Task: estimate the r2SCAN result for the nitrogen-on-oxygen substitutional defect in InGaZnO4 (amorphous, 3 K/ps cooling) (at an O site originally bonded to Ga at 1.84 Å, Ga at 1.86 Å, In at 2.20 Å, Fermi level at the conduction band minimum, against ½N2 and ½O2) (remark: a learned potential made the glass; not checked against measurements, and a related check on crystals missed; one site in one model; includes a lasting rearrangement of the glass).
Answer: formation energy (charge +1) 5.74 eV